When Ba2ZnH6 in P-3m1 (-1.2% biaxial strain in the (0001) plane) is calculated with r2SCAN meta-GGA, the static relative permittivity is 15.0.

When InLi5O4 in C2/m, No. 12 is calculated with DFT (PBEsol), the static relative permittivity is 8.2.

We ran r2SCAN meta-GGA on LiNbO3-type ZnGeO3 in R3c and found that its static relative permittivity is 17.9.

We ran DFT (PBEsol) on In2Si2S3O3 in P1, No. 1 and found that its static relative permittivity is 12.3.

We ran r2SCAN+D4 on AgLi2AsS4 in I-42m, No. 121 and found that its static relative permittivity is 7.6.

When SrSnO3 in Imma is calculated with DFT (PBEsol), the static relative permittivity is 19.5. In the lab, SrSnO3 (perovskite, Pnma) shows a static permittivity of 18 (ceramic, 293 K, at 1 MHz).

We ran DFT (PBEsol) on YAl3N4 in I-42m (on the lattice of YGa3N4) and found that its static relative permittivity is 11.5.

We ran r2SCAN meta-GGA on KHI2 in I4/mcm and found that its static relative permittivity is 9.8.